Formula & Symmetry & Case & Theory & Result \\
\hline
Cr3Si-type triniobium aluminide & - & -2% (001) biaxial strain & RPBE & electronic DOS in a window of about ±0.2 eV centered on the Fermi energy 1.251 states/eV per atom \\
Ge$_3$C & P-4m2, tetragonal & shear strain of +1.2% between the [100] and [001] directions & GFN1-xTB (tight binding) & electronic DOS in a window of about ±0.2 eV centered on the Fermi energy 0.065 states/eV per atom; strain energy per atom 0.412 meV per atom; τ$_{shear}$ 0.612 GPa \\
IrRhPd$_2$ & C2/m, monoclinic & under uniaxial strain of -1% in the [001] direction & PBEsol & electronic DOS in a window of about ±0.2 eV centered on the Fermi energy 1.454 states/eV per atom; Fermi velocity averaged over the Fermi surface 3.433 10⁵ m/s; strain energy per atom 1.431 meV per atom; uniaxial stress (tension positive) -3.245 GPa \\
GaPb3 & P63/mmc & +3% biaxial strain in the (0001) plane & SCAN & electronic DOS in a window of about ±0.2 eV centered on the Fermi energy 0.570 states/eV per atom; average in-plane normal stress (+ tensile, − compressive) 1.817 GPa \\